We ran r2SCAN ΔSCF on r2SCAN+rVV10 geometries on a surface Ru atom (bonded to O and 9 Ru, and to 2 C of the adsorbate; 0.9 Å below the adsorbate-free surface's top heavy atom) beside reacted RuCpEt(CO)2 (split into C7H5O2Ru (on Ru) and C2H5 (on Ru)) on Ru(0001)-(2×2) with 0.25 ML of O in hcp sites (coverage 0.99 per nm²) (remark: its lab check passed, but had no case like this; other products may be lower) and found that its ruthenium 3d5/2 electron binding energy below the Fermi level after calibration against a single experimental peak is 280.28 eV, its Ru 3d5/2 core-level shift with respect to the substrate line is 0.28 eV, its initial-state term of ΔE_B(Ru 3d5/2) relative to the substrate line is 0.27 eV and its final-state term of ΔE_B(Ru 3d5/2) relative to the substrate peak is 0.01 eV.
We ran r2SCAN ΔSCF on r2SCAN+rVV10 geometries on a surface Ru atom (bonded to H, 6 Al and 4 Ru; level with the adsorbate-free surface's top heavy atom; one of 4 alike) beside reacted Si2H6 (split into 2 × SiH (on Ru) and 4 × H (on Ru)) on bare RuAl(110) (coverage 1.00 per nm²) (remark: its lab check passed, but had no case like this; its calibration, in a metal, may not carry over; other products may be lower) and found that its ruthenium 3d5/2 electron binding energy below the Fermi level after calibration against a single experimental peak is 278.63 eV.